Computed values

* Nb2Cr3Mo (R-3m): GGA-PBEsol average DOS within approximately ±0.4 eV of the Fermi level 1.151 states/eV per atom, frequency of the highest optical mode at Γ in the computed cell 402.4 1/cm, mixing energy relative to NbCr<sub>2</sub> and NbMo<sub>2</sub> in the Fd-3m structure 23.41 meV atom⁻¹
* CaIn2Bi (P4/mmm), neutral In-on-Bi antisite, 32-atom cell: vdW-DF3-opt2 average DOS within approximately ±0.4 eV of the Fermi level 0.467 states/eV per atom
* Pt<sub>5</sub>SbSn (P4/mmm), neutral vacancy on the Pt sublattice (10-fold site), 28-atom cell: HISS average DOS within approximately ±0.4 eV of the Fermi level 0.289 states/eV per atom
* AsCTi<sub>2</sub> (R-3m), vanadium substituting for Ti, 1 in 14: GGA-PBEsol average DOS within approximately ±0.4 eV of the Fermi level 0.650 states/eV per atom
* AgAu<sub>3</sub>Sr<sub>2</sub> (Cm): GGA-PBEsol average DOS within approximately ±0.4 eV of the Fermi level 0.324 states/eV per atom
* AuCuSi (F-43m): AM05 (remark: doubtful) average DOS within approximately ±0.4 eV of the Fermi level 0.388 states/eV per atom
* Au<sub>2</sub>GaLaZn (F222): r²SCAN average DOS within approximately ±0.4 eV of the Fermi level 0.568 states/eV per atom, G<sub>VRH</sub> 15.14 GPa, modulus of elasticity (Hill average) 43.18 GPa, Poisson's ratio (Voigt–Reuss–Hill average) 0.426, polycrystalline longitudinal sound velocity 3.344 km/s, shear sound speed (polycrystalline) 1.197 km/s
* Cu2ZnSnO4 (Pmm2), Ga substituting for Zn, 1 in 4: HSE06+D3(BJ) (remark: doubtful: the run may have ended in a false, metastable or unconverged electronic or spin state) average DOS within approximately ±0.4 eV of the Fermi level 0.064 states/eV per atom, spin polarization near E<sub>F</sub> -91.06 %
* Ca2PdNi3As4 (P-4m2), Au substituting for Pd, 1 in 4: LDA average DOS within approximately ±0.4 eV of the Fermi level 0.533 states/eV per atom
* AgIn<sub>5</sub>Y<sub>3</sub> (P31m), neutral vacancy on the In sublattice (12-fold site), 27-atom cell: GGA-PBEsol average DOS within approximately ±0.4 eV of the Fermi level 0.449 states/eV per atom
* Al<sub>5</sub>CoSc<sub>3</sub> (Amm2): optPBE-vdW average DOS within approximately ±0.4 eV of the Fermi level 0.560 states/eV per atom
* Cu<sub>9</sub>GeZn<sub>2</sub> (P4/mmm), Al substituting for Zn, 1 in 8: SG4 average DOS within approximately ±0.4 eV of the Fermi level 0.291 states/eV per atom